First-principles data

Calculations on MgPb2Na2O6 [C2/m] with DFT-r2SCAN yield a field gradient Vzz (Na) of -0.63 ×10²¹ V/m², a field gradient's asymmetry (Na) of 0.45, a quadrupole coupling size (Na) of 1.58 MHz, a highest NQR line (Na) of 0.815 MHz, a field gradient Vzz (Pb) of 15.6 ×10²¹ V/m² and a field gradient's asymmetry (Pb) of 0.13. With DFT-r2SCAN, we obtain for Bi4CaSi3O13 [P6_3] a field gradient Vzz (Ca) of -3.53 ×10²¹ V/m², a field gradient's asymmetry (Ca) of 0.00, a quadrupole coupling size (Ca) of 3.48 MHz, a highest NQR line (Ca) of 0.746 MHz, a field gradient Vzz (Si) of 1.97 ×10²¹ V/m² and a field gradient's asymmetry (Si) of 0.27. With DFT-r2SCAN, we obtain for ScAgSe2 [P-3m1] a field gradient Vzz (Se) of 1.34 ×10²¹ V/m² and a field gradient's asymmetry (Se) of 0.00. With r2SCAN+rVV10, we obtain for AgRbIBr6 [Imm2] a field gradient Vzz (I) of -151 ×10²¹ V/m², a field gradient's asymmetry (I) of 0.03, a quadrupole coupling size (I) of 2514 MHz and a highest NQR line (I) of 754 MHz. Calculations on Fe4CrTi5 [P4/mmm] with DFT-r2SCAN yield a field gradient Vzz (Cr) of 3.33 ×10²¹ V/m², a field gradient's asymmetry (Cr) of 0.00, a quadrupole coupling size (Cr) of 12.1 MHz and a highest NQR line (Cr) of 6.04 MHz. Calculations on TcPbTl2Br8 [P2/m] with r2SCAN+rVV10 yield a field gradient Vzz (Tl) of 10.7 ×10²¹ V/m², a field gradient's asymmetry (Tl) of 0.20, a field gradient Vzz (Pb) of 17.9 ×10²¹ V/m², a field gradient's asymmetry (Pb) of 0.61, a field gradient Vzz (Tc) of -4.60 ×10²¹ V/m² and a field gradient's asymmetry (Tc) of 0.13. Calculations on HfO2 (hafnium dioxide) [Pbca] with DFT-r2SCAN yield a field gradient Vzz (Hf) of 11.5 ×10²¹ V/m², a field gradient's asymmetry (Hf) of 0.14, a quadrupole coupling size (Hf) of 939 MHz and a highest NQR line (Hf) of 201 MHz. Calculations on C6H4PbS2 [P21/c] with r2SCAN+rVV10 yield a field gradient Vzz (Pb) of 14.1 ×10²¹ V/m² and a field gradient's asymmetry (Pb) of 0.49. With DFT-r2SCAN, we obtain for ordered ScSb0.5P0.5 [P6_3/mmc] a field gradient Vzz (Sc) of -0.84 ×10²¹ V/m², a field gradient's asymmetry (Sc) of 0.00, a quadrupole coupling size (Sc) of 4.49 MHz, a highest NQR line (Sc) of 0.963 MHz, a field gradient Vzz (Sb) of -5.22 ×10²¹ V/m² and a field gradient's asymmetry (Sb) of 0.00. With DFT-r2SCAN, we obtain for CePtSi [I41md] a field gradient Vzz (Si) of 1.63 ×10²¹ V/m² and a field gradient's asymmetry (Si) of 0.23. Calculations on Pd5Mn4Mg [Pmmm] with DFT-r2SCAN yield a field gradient Vzz (Mg) of 0.48 ×10²¹ V/m², a field gradient's asymmetry (Mg) of 0.75, a quadrupole coupling size (Mg) of 2.29 MHz and a highest NQR line (Mg) of 0.630 MHz. Calculations on BaP5 [P21/m] with r2SCAN+rVV10 yield a field gradient Vzz (Ba) of -6.51 ×10²¹ V/m², a field gradient's asymmetry (Ba) of 0.29, a quadrupole coupling size (Ba) of 37.1 MHz and a highest NQR line (Ba) of 18.8 MHz.